Simulation summary

Crystal & Symmetry & Case & Method & Quadrupole coupling eQVzz/h of ¹⁷O [MHz] & Net spin on the atom (in its Voronoi cell) [electrons] \\
\hline
α-quartz GeO2 & P3121 & vacancy of Ge next to interstitial H, charge 0, spin 1/2, about C1 symmetry, nucleus: O with 1 Ge at 1.78 Å, with the most spin & r2SCAN on HSE06 geometries & -14.5 & 0.940 \\
alpha-quartz SiO$_{2}$ & P3$_{2}$21 & complex of S substituting for O and As substituting for Si, charge 0, spin 1/2, about C1 symmetry, nucleus: O with 1 Si at 1.62 Å and 1 As at 1.75 Å, 3.03 Å from the atom with the most spin & r2SCAN on HSE06 geometries & -7.59 & 0.010 \\
MgO & - & complex of Ti substituting for Mg and B substituting for Mg, charge +2, spin 1/2, about C1 symmetry, nucleus: O with 1 Ti at 2.01 Å and 4 Mg at 2.02 to 2.11 Å, 2.01 Å from the atom with the most spin & r2SCAN on HSE06 geometries & -0.98 & 0.018 \\
baddeleyite (ZrO$_{2}$) & - & complex of H at an interstitial site and Ta substituting for Zr, charge -1, spin 1/2, about C1 symmetry, nucleus: O with 2 Zr at 2.03 to 2.16 Å and 1 Ta at 2.07 Å, 2.07 Å from the atom with the most spin & r2SCAN on HSE06 geometries & -1.08 & 0.033 \\